Calculations on N on O's site in amorphous InGaZnO4 (cooled at 3 K/ps) (at an O site originally bonded to Ga at 1.87 Å, Zn at 2.06 Å, In at 2.12 Å) with DFT-HSE06 (remark: a learned potential made the glass; not checked against measurements, and a related check on crystals missed; a single hole may be bound too weakly; one site in one model) yield an effective correlation energy U of -0.28 eV.